DFT results

We ran DFT (PBEsol) on HfPbN2 (P4/nmm, No. 129) and found that its theoretical smallest direct gap is 0.601 eV.
We ran DFT (PBEsol) on GeC (P3m1) (at 6 GPa) and found that its theoretical smallest direct gap is 3.356 eV.
We ran DD-r2SCANH on CdN4H8Cl2 (C2/m) and found that its theoretical smallest direct gap is 7.805 eV and its median energy of the optical transitions is 13.75 eV.
When Ga2B2P3Sb (R3m, No. 160) (+4.5% biaxial strain in (0001), no Poisson relaxation) is calculated with TASK, the theoretical smallest direct gap is 0.453 eV.